compound, space group, case, functional, remark, result
SnSi₈C, P1, "neutral point defect Snᵢ, calculated in a cell of 30 atoms", HSE, -, calculated E_LUMO − E_HOMO 0.035 eV
V₂HfSrO₈, P3̄m1, "neutral vanadium self-interstitial, calculated in a cell of 36 atoms", HSE, -, calculated E_LUMO − E_HOMO 2.163 eV; M_tot per cell 5 μ_B; maximum atom-resolved spin moment 1.900 μ_B
HP3-SiS₂, -, "point defect Li_Si, 1 of 8 replaced", r2SCAN0, -, calculated E_LUMO − E_HOMO 2.745 eV; M_tot per cell 1 μ_B; maximum atom-resolved spin moment 0.353 μ_B
V₂Ta₂SrO₁₁, Cm, "point defect Zr_Ta (site 2 of 2), 1 of 4 replaced", HISS, -, calculated E_LUMO − E_HOMO 3.463 eV; M_tot per cell 1 μ_B; maximum atom-resolved spin moment 0.844 μ_B
Cd2OS, Pnma, "neutral Cd vacancy (4-fold site), 32-atom cell", DD-r2SCANH, -, calculated E_LUMO − E_HOMO 0.000 eV; maximum atom-resolved spin moment 0.156 μ_B
Zn3Ta2O8, C2/c, "Cr substituting for Ta, 1 in 4", GGA-PBEsol, -, calculated E_LUMO − E_HOMO 0.347 eV
Bi₃TeS₂, P3̄m1, -, rVV10, -, calculated E_LUMO − E_HOMO 0.000 eV
chalcopyrite CdSnAs2, I-42d, "Ru substituting for Cd, 1 in 8", GGA-PBEsol, -, calculated E_LUMO − E_HOMO 0.000 eV
Zn₂SiO₄-V, -, "point defect Mn_Si, 1 of 4 replaced", GW (G0W0 from r2SCAN), -, calculated E_LUMO − E_HOMO 2.059 eV
K2FeGeTe4, I-42m, "neutral K vacancy, 32-atom cell", r2SCAN+rVV10, -, calculated E_LUMO − E_HOMO 0.000 eV
Pb6CdTe7, I4/mmm, "In substituting for Pb (site 2 of 3), 1 in 12", GGA-PBEsol, -, calculated E_LUMO − E_HOMO 0.000 eV
Sn3Ge2Si3, P3m1, "neutral Ge interstitial, 32-atom cell", vdW-DF3-opt1, -, calculated E_LUMO − E_HOMO 0.000 eV
Ge8SSe7, Cm, "neutral Ge-on-Se antisite (site 3 of 5), 32-atom cell", LDA, -, calculated E_LUMO − E_HOMO 0.070 eV
Mn3Sn2S2, R-3m, "neutral Mn vacancy, 28-atom cell", HSE, "doubtful: the moment doesn't fit the electron count, so bands are partly filled on this k-mesh", calculated E_LUMO − E_HOMO 0.000 eV; M_tot per cell 34 μ_B; maximum atom-resolved spin moment 3.364 μ_B
SnSSe, P3m1, "P substituting for Se (site 4 of 4), 25% P", rev-vdW-DF2, -, calculated E_LUMO − E_HOMO 0.000 eV
AlIrF₆, R3̄, "point defect Ru_Ir, 1 of 4 replaced", HISS, -, calculated E_LUMO − E_HOMO 4.117 eV; M_tot per cell 1 μ_B; maximum atom-resolved spin moment 0.754 μ_B